DFT results

Crystal & Case & Theory & Remark & Result \\
\hline
am-InGaZnO$_{4}$ & 13 O atoms (those within 4 Å of the defect) at an O vacancy (charge +2; the missing O was bonded to 1 In and 3 Zn; nearest metals Zn at 2.0 Å, Zn at 2.1 Å, In at 2.3 Å, Zn at 2.6 Å and In at 3.2 Å) & DFT (r2SCAN) & not checked against measurements; a learned potential made the glass; without the cell's charged background, about 0.2 eV higher per unit of positive charge & site-averaged initial-state O 1s CLBE shift relative to the same sites without the defect 0.36 eV \\
amorphous In-Zn mixed oxide with a molar In-to-Zn ratio of 1:3 & 81 O atoms, pristine structure from quench run 1 & DFT (r2SCAN) & not checked against measurements; a learned potential made the glass & average initial-state O 1s binding energy shift of the 19 atoms bonded to 2 In and 2 Zn, relative to the average over all O atoms 0.09 eV; average initial-state O 1s binding energy shift of the 5 atoms bonded to 3 In and 1 Zn, relative to the average over all O atoms -0.08 eV; average initial-state O 1s binding energy shift of the 32 atoms bonded to 1 In and 3 Zn, relative to the average over all O atoms 0.03 eV; initial-state O 1s core-level shift (CLS) from the mean binding energy of all O sites, averaged over the 3 with 3 Zn nearest neighbours -0.49 eV; initial-state O 1s core-level shift (CLS) from the mean binding energy of all O sites, averaged over the 16 with 4 Zn nearest neighbours 0.04 eV \\
am-In$_{2}$O$_{3}$ & 11 non-hydroxyl O atoms (those within 4 Å of the defect) at interstitial H (charge -1; as a hydroxyl; nearest metals In at 2.6 Å, In at 2.7 Å, In at 3.0 Å, In at 3.1 Å and In at 3.2 Å) & DFT (r2SCAN) & not checked against measurements; a learned potential made the glass; it may ionize in a larger cell; metals trap two of the electrons, and in HSE06 such forms are almost never as stable as charge +1; includes a lasting rearrangement of the glass; without the cell's charged background, about 0.2 eV higher per unit of positive charge & site-averaged initial-state O 1s CLBE shift relative to the same sites without the defect -0.14 eV \\
amorphous oxide with a metal composition of In:Ga:Zn = 10:1:1 & 13 O atoms (those within 4 Å of the defect) at an O vacancy (charge 0; the missing O was bonded to 3 In; nearest metals In at 1.7 Å, In at 2.1 Å, In at 2.1 Å, In at 3.1 Å and In at 3.6 Å) & DFT (r2SCAN) & not checked against measurements; a learned potential made the glass & site-averaged initial-state O 1s CLBE shift relative to the same sites without the defect 0.11 eV \\